Compound & Space group & Functional & Wavelength (dip in reflectance) [nm] & Reflectance (dip in reflectance) [%] \\
\hline
tetragonal La₂CuGaAl₆ & P4mm & r2SCAN & 470 & 55 \\
orthorhombic BaPtAl₄ & Pmma & r2SCAN & 520 & 52 \\
cubic MgIrCuSn & F4̄3m & r2SCAN & 600 & 34 \\
trigonal Sr₃Al₂TiO₉ & P3̄m1 & r2SCAN & 700 & 2 \\
tetragonal Pt₂AuZn₅ & I4/mmm & r2SCAN & 420 & 41 \\
tetragonal Nb₅Mo₄Au & P4/mmm & r2SCAN & 390 & 53 \\
hexagonal YAuZn & P6₃/mmc & r2SCAN & 410 & 31 \\
tetragonal CrRuO₄ & I4₁md & r2SCAN+U & 470 & 22 \\
monoclinic Ag₂Al & P2₁/m & r2SCAN & 460 & 63 \\
orthorhombic Sc₂AuSe & Cmcm & r2SCAN & 430 & 25 \\
TiRhPd & P63/mmc & r2SCAN & 440 & 58 \\
tetragonal VRuBi & P4/nmm & r2SCAN+rVV10 & 670 & 54 \\
trigonal CsCd₂F₆ & P3̄1m & r2SCAN & 600 & 21 \\
Sr3Sc2Bi4 & C2/m & r2SCAN+rVV10 & 420 & 34 \\
hexagonal Sr₂Ca₃Si₇ & P6̄2m & r2SCAN & 670 & 34 \\
SrRu2Sn2B & P4/mmm & r2SCAN & 560 & 40 \\
Ca4CuZn & P4/mmm & r2SCAN & 440 & 41 \\
Chevrel-phase ErMo₆Se₈ & - & r2SCAN & 400 & 41 \\
tetragonal BaIn₄ & I4/mmm & r2SCAN & 720 & 58 \\
orthorhombic BaCu₂S₃ & Immm & r2SCAN & 430 & 14 \\
orthorhombic Ca₃MgIn₂ & Cmmm & r2SCAN & 700 & 54 \\
cubic Sc₂PtZn & Fm3̄m & r2SCAN & 520 & 24 \\
tetragonal TaCrPt₂ & P4/mmm & r2SCAN & 740 & 50 \\
Y6Pd5Ga & Cmmm & r2SCAN & 420 & 28 \\
rhombohedral Pd₃PtAl₄ & R3 & r2SCAN & 510 & 39 \\
tetragonal ZrCd & P4/nmm & r2SCAN & 410 & 50 \\
ScPd4Pt & Cmmm & r2SCAN & 600 & 53 \\
monoclinic Ba₂Ga₂Sn₃ & C2/m & r2SCAN & 410 & 52 \\
tetragonal AuGe₅Se₄ & I4/mmm & r2SCAN & 450 & 68 \\
orthorhombic Mg₅PdAg₆ & Immm & r2SCAN & 520 & 62 \\
orthorhombic Y₃In₁₁ & Immm & r2SCAN & 520 & 67 \\
tetragonal Ca₆ZnGa & I4/mmm & r2SCAN & 410 & 38 \\